Computed values

Crystal & System & Functional & Remark & Result \\
\hline
Ru(CH2C(CH)CH2)(cymene) adsorbed on Ru(0001) & cymene: p-cymene & rev-vdW-DF2 & - & net Bader charge on the adsorbate -0.30 e; work function change on adsorption (one adsorbate per 1.59 nm²) -1.24 eV; highest harmonic wavenumber of the adsorbate 3101 cm-1 \\
W(110) with 8.0 F per nm² on its terrace & etch step *WF5 + *F → WF6(g) (the W is an adatom, and takes F from the terrace), 1.13 nm² cell & transition-state theory on RPBE//r2SCAN+rVV10 & not checked against measurements; a higher saddle may lie on the way; the products lie above the transition state & log10 of the rate constant of crossing the barrier in s⁻¹ (25 °C) -16.0; log10 of the rate constant of crossing the barrier in s⁻¹ (250 °C) -3.8; log10 of the rate constant of crossing the barrier in s⁻¹ (600 °C) 2.6 \\
isolated HfO2(010) slab of 5 cation layers cleaved from the bulk polar orthorhombic Pmn21 phase & Miller indices referred to a 3.4 × 5.1 × 3.8 Å cell, clean surface & HSE06 on r2SCAN+rVV10 geometries & not checked against measurements; the k-mesh can miss a band edge & electron affinity (from the bulk band edge, face with the higher vacuum level) 3.26 eV; electron affinity (from the bulk band edge, face with the lower vacuum level) 2.55 eV \\
gaseous Ge(vinyl)4 & name: tetravinylgermane & binary-encounter-Bethe (BEB) theory on Hartree-Fock orbitals with an ωB97M-V threshold & not checked against measurements & peak total electron-impact ionization cross section 22.7 Å²; electron energy at the peak of the ionization cross section 70 eV \\
p(2×2) asymmetric-dimer phase of bare Si(100) & band of the antisymmetric deformation of CH3 bonded to N (4 modes per cell) at the reacting site after the step SiMe3(NMe2) → SiMe3* + NMe2*, 1.2 nm² surface cell & PBEsol & the product may have lower forms & harmonic wavenumber (intensity-weighted mean) 1404 cm-1 \\
N adatom layer on the Si/Ti-terminated TiSi2(131) slab (Strukturbericht C54, bulk lattice parameters a < b < c) & supercell area of 1.11 nm² & optB88-vdW//rev-vdW-DF2 & not checked against measurements; the surface itself rearranges; lies above a mixture of thinner and denser layers in rev-vdW-DF2 & mean formation energy per adsorbate (7.2 per nm², against N2(g)) -1.25 eV; mean formation energy per adsorbate (9.0 per nm², against N2(g)) -1.18 eV; mean formation energy per adsorbate (10.9 per nm², against N2(g)) -1.24 eV; mean formation energy per adsorbate (12.7 per nm², against N2(g)) -1.22 eV; mean formation energy per adsorbate (14.5 per nm², against N2(g)) -1.22 eV \\
bare NiSi(010), in the setting Pnma, whose b is the shortest axis & Si atom (in C6H18N3Si; bonded to 3 N, and to Si of the surface) of reacted SiH(NMe2)3 (split into C6H18N3Si (on Si) and H (on Ni)), coverage 0.89 per nm² & r2SCAN ΔSCF on r2SCAN+rVV10 geometries & its lab check passed, but had no case like this; the thin slab distorts; the surface is metastable, as it has a lower form; other products may be lower & core-level Si 2p3/2 binding energy (from the Fermi level, calibrated to one measured line) 101.47 eV; core-level Si 2p3/2 binding-energy shift (relative to the substrate's own line) 1.91 eV; initial-state part of the Si 2p3/2 shift (relative to the substrate's own line) 0.97 eV; final-state (screening) part of the Si 2p3/2 shift (relative to the substrate's own line) 0.94 eV \\
gas-phase dissociation BMe2(NSi2H6) → BMe2 + NSi2H6 & - & CCSD(T)//ωB97X-D3(BJ) & not checked against measurements & bond dissociation energy at 0 K 5.83 eV \\